According to HSE06, a substitutional Au impurity at the Zn site (AuZn) in ZnInGaO4 (R3m) (ordered model, charge +1) (remark: its small supercell probably lowers the symmetry) has a shortest Au–O distance around Au (×3) of 2.01 Å, an Au–O bond-stretching force constant (3 nearest O neighbours) of 12.1 eV/Å², a distance between Au and its 4th closest O neighbour of 2.03 Å, a bond-stretching force constant k between Au and its 4th closest O atom of 10.8 eV/Å², a distance between Au and its 5th closest O neighbour of 2.51 Å and a bond-stretching force constant k between Au and its 5th closest O atom of 1.2 eV/Å².